{"formula": "NaPr3Ge4O13", "sg": "P-1", "xc": "r2SCAN", "m*_h (16° off [110]) [m₀]": 13, "m*_h (22° off [1−1−1]) [m₀]": 40, "m*_h (6° off [101]) [m₀]": 49}
{"formula": "Tl5PS4Br2", "sg": "Amm2", "xc": "r2SCAN+rVV10", "hole effective mass along [100] [m₀]": 0.45, "hole eff. mass (c direction) [m₀]": 0.59, "hole effective mass along b [m₀]": 1.2}
{"formula": "C10H8CdN2O2S2", "sg": "P2_1/c", "xc": "r2SCAN+rVV10", "valence-band hole effective mass at an angle of 4° to a [m₀]": 0.55, "effective mass of holes at 4° to the ab-plane normal [m₀]": 4.3}
{"formula": "RbIn3S5", "sg": "P2/m", "xc": "r2SCAN+rVV10", "hole effective mass along b [m₀]": 1.0, "valence-band hole effective mass at an angle of 14° to a [m₀]": 4.4, "effective mass of holes at 14° to the ab-plane normal [m₀]": 35}